Computed values

- gallium zinc oxide (amorphous, 2 Ga per 1 Zn), Ga atom (bonded to 4 O at 1.82 to 1.88 Å), defect-free, quenched sample 7: r²SCAN with semicore states (remark: such values missed their lab check; a learned potential made the glass) quadrupole interaction constant C_Q of the ⁷¹Ga nucleus 15.4 MHz
- Ga<sub>2</sub>O<sub>3</sub> in the amorphous state, Ga atom (bonded to 4 O; 3.60 Å from the defect) at an O vacancy (charge 0; the missing O was bonded to 3 Ga; nearest metals Ga at 1.4 Å, Ga at 1.6 Å, Ga at 2.3 Å, Ga at 3.1 Å and Ga at 3.6 Å): HSE06 on r²SCAN geometries (remark: such values missed their lab check; a learned potential made the glass; the sign means little, as η is near 1) quadrupole interaction constant C_Q of the ⁷¹Ga nucleus 18.2 MHz
- amorphous mixed oxide of indium, gallium and zinc in the atomic proportions 1:4:1, Ga atom (bonded to 5 O; 3.78 Å from the defect) at an O vacancy (charge +2; the missing O was bonded to 1 In, 1 Ga and 1 Zn; nearest metals Zn at 2.2 Å, In at 2.4 Å, Ga at 2.7 Å, Ga at 3.2 Å and Ga at 3.8 Å): LAK on r²SCAN geometries (remark: such values missed their lab check; a learned potential made the glass; the sign means little, as η is near 1) quadrupole interaction constant C_Q of the ⁷¹Ga nucleus 11.1 MHz
- amorphous mixed oxide of indium, gallium and zinc in the atomic proportions 2:3:1, Ga atom (bonded to 4 O; 3.40 Å from the defect) (the higher in coupling of 2 such) at an O vacancy holding one H (charge -1; as H on metal; the missing O was bonded to 2 In, 1 Ga and 1 Zn; nearest metals In at 2.1 Å, Zn at 2.1 Å, Ga at 2.3 Å, In at 2.9 Å and Ga at 3.4 Å): DFT-r2SCAN (remark: such values missed their lab check; a learned potential made the glass; it may ionize in a larger cell; metals trap two of the electrons, and in HSE06 such forms are almost never as stable as charge +1) quadrupole interaction constant C_Q of the ⁷¹Ga nucleus 11.3 MHz, EFG asymmetry parameter η 0.86
- indium gallium oxide (amorphous, 2 In per 1 Ga), Ga atom (bonded to 6 O; 3.94 Å from the defect) at an O vacancy (charge 0; the missing O was bonded to 2 In and 2 Ga; nearest metals In at 1.7 Å, Ga at 1.7 Å, In at 2.1 Å, Ga at 2.9 Å and Ga at 3.6 Å): DFT-r2SCAN (remark: such values missed their lab check; a learned potential made the glass; includes a lasting rearrangement of the glass) quadrupole interaction constant C_Q of the ⁷¹Ga nucleus 21.4 MHz, EFG asymmetry parameter η 0.38
- amorphous In-Ga oxide (In:Ga = 1:5), Ga atom (with a share of the trapped electrons; neighbours O at 1.89, 1.91 and 2.03 Å; nearest metal Ga at 2.44 Å; 2.77 Å from the defect) at interstitial H (charge -1; as a hydroxyl; nearest metals Ga at 2.2 Å, In at 2.6 Å, Ga at 2.8 Å, Ga at 2.8 Å and Ga at 3.1 Å): HSE06 on r²SCAN geometries (remark: such values missed their lab check; a learned potential made the glass; metals trap two of the electrons, and in HSE06 such forms are almost never as stable as charge +1; includes a lasting rearrangement of the glass) quadrupole interaction constant C_Q of the ⁷¹Ga nucleus 29.7 MHz, EFG asymmetry parameter η 0.59
- gallium zinc oxide (amorphous, 5 Ga per 1 Zn), Ga atom (bonded to 5 O; 3.95 Å from the defect) at an O vacancy (charge 0; the missing O was bonded to 2 Ga and 1 Zn; nearest metals Ga at 1.6 Å, Ga at 1.6 Å, Zn at 2.3 Å, Ga at 2.9 Å and Ga at 3.2 Å): LAK on r²SCAN geometries (remark: such values missed their lab check; a learned potential made the glass) quadrupole interaction constant C_Q of the ⁷¹Ga nucleus -11.3 MHz
- indium gallium oxide (amorphous, 1 In per 1 Ga), Ga atom (bonded to 4 O; 3.83 Å from the defect) at interstitial H (charge +1; as a hydroxyl; nearest metals In at 2.4 Å, Ga at 2.4 Å, Ga at 2.5 Å, In at 2.6 Å and In at 3.8 Å): LAK on r²SCAN geometries (remark: such values missed their lab check; a learned potential made the glass) quadrupole interaction constant C_Q of the ⁷¹Ga nucleus 16.7 MHz
- gallium zinc oxide (amorphous, 1 Ga per 1 Zn), Ga atom (bonded to 4 O; 3.82 Å from the defect) at an O vacancy (charge 0; the missing O was bonded to 2 Ga and 1 Zn; nearest metals Ga at 1.2 Å, Ga at 1.6 Å, Zn at 2.1 Å, Zn at 2.8 Å and Ga at 3.2 Å): HSE06 on r²SCAN geometries (remark: such values missed their lab check; a learned potential made the glass; the sign means little, as η is near 1) quadrupole interaction constant C_Q of the ⁷¹Ga nucleus 20.8 MHz
- amorphous In-Ga-Zn oxide (In:Ga:Zn = 1:3:2), Ga atom (bonded to 4 O; 3.61 Å from the defect) at interstitial H (charge +1; as a hydroxyl; nearest metals Ga at 2.3 Å, Zn at 2.4 Å, Zn at 2.5 Å, Zn at 2.7 Å and Ga at 2.9 Å): DFT-r2SCAN (remark: such values missed their lab check; a learned potential made the glass; includes a lasting rearrangement of the glass) quadrupole interaction constant C_Q of the ⁷¹Ga nucleus -6.3 MHz, EFG asymmetry parameter η 0.20
- gallium zinc oxide (amorphous, 1 Ga per 5 Zn), Ga atom (bonded to 4 O; 3.57 Å from the defect) at an O vacancy holding one H (charge +1; as H on metal; the missing O was bonded to 1 Ga and 3 Zn; nearest metals Ga at 1.8 Å, Zn at 2.1 Å, Zn at 2.6 Å, Zn at 2.8 Å and Ga at 3.2 Å): LAK on r²SCAN geometries (remark: such values missed their lab check; a learned potential made the glass; the sign means little, as η is near 1) quadrupole interaction constant C_Q of the ⁷¹Ga nucleus 12.5 MHz
- amorphous In-Ga-Zn oxide (In:Ga:Zn = 2:1:1), Ga atom (bonded to 4 O at 1.87 to 1.90 Å), defect-free, quenched sample 8: LAK on r²SCAN geometries (remark: such values missed their lab check; a learned potential made the glass) quadrupole interaction constant C_Q of the ⁷¹Ga nucleus -13.3 MHz
- amorphous In-Ga-Zn oxide (In:Ga:Zn = 1:2:1), Ga atom (bonded to 4 O; 3.64 Å from the defect) at an O vacancy (charge 0; the missing O was bonded to 1 In and 2 Ga; nearest metals Ga at 1.4 Å, Ga at 1.5 Å, In at 3.3 Å, In at 3.4 Å and Ga at 3.5 Å): LAK on r²SCAN geometries (remark: such values missed their lab check; a learned potential made the glass; includes a lasting rearrangement of the glass) quadrupole interaction constant C_Q of the ⁷¹Ga nucleus -23.9 MHz
- amorphous mixed oxide of indium, gallium and zinc in the atomic proportions 2:1:3, Ga atom (bonded to 4 O; to 5 O without the defect; 3.08 Å from the defect) at interstitial H (charge +1; as a hydroxyl; nearest metals Zn at 2.4 Å, Ga at 2.4 Å, In at 2.4 Å, Zn at 2.6 Å and In at 2.7 Å): DFT-r2SCAN (remark: such values missed their lab check; a learned potential made the glass; includes a lasting rearrangement of the glass) quadrupole interaction constant C_Q of the ⁷¹Ga nucleus 15.2 MHz, EFG asymmetry parameter η 0.28
- amorphous mixed oxide of indium, gallium and zinc in the atomic proportions 1:3:6, Ga atom (bonded to 5 O at 1.87 to 2.01 Å), defect-free, quenched sample 7: r²SCAN with semicore states (remark: such values missed their lab check; a learned potential made the glass) quadrupole interaction constant C_Q of the ⁷¹Ga nucleus -8.7 MHz
- gallium zinc oxide (amorphous, 1 Ga per 2 Zn), Ga atom (bonded to 4 O at 1.84 to 1.91 Å), defect-free, quenched sample 6: LAK on r²SCAN geometries (remark: such values missed their lab check; a learned potential made the glass) quadrupole interaction constant C_Q of the ⁷¹Ga nucleus 14.6 MHz
- amorphous In-Ga-Zn oxide (In:Ga:Zn = 3:2:1), Ga atom (bonded to 4 O; 2.96 Å from the defect) at interstitial H (charge +1; as a hydroxyl; nearest metals Zn at 2.3 Å, Ga at 2.4 Å, In at 2.6 Å, Ga at 3.0 Å and In at 3.0 Å): HSE06 on r²SCAN geometries (remark: such values missed their lab check; a learned potential made the glass) quadrupole interaction constant C_Q of the ⁷¹Ga nucleus 12.8 MHz
- low-density amorphous structure of InGaZnO<sub>4</sub> at 5.53 grams per cubic centimetre, Ga atom (bonded to 4 O; 3.69 Å from the defect) at an O vacancy (charge 0; the missing O was bonded to 2 In and 2 Ga; nearest metals Ga at 1.8 Å, In at 1.9 Å, Ga at 2.4 Å, In at 2.6 Å and Ga at 3.4 Å): HSE06 on r²SCAN geometries (remark: such values missed their lab check; a learned potential made the glass) quadrupole interaction constant C_Q of the ⁷¹Ga nucleus 20.9 MHz
- indium gallium oxide (amorphous, 1 In per 2 Ga), Ga atom (bonded to 4 O at 1.82 to 1.89 Å), defect-free, quenched sample 4: r²SCAN with semicore states (remark: such values missed their lab check; a learned potential made the glass) quadrupole interaction constant C_Q of the ⁷¹Ga nucleus -14.5 MHz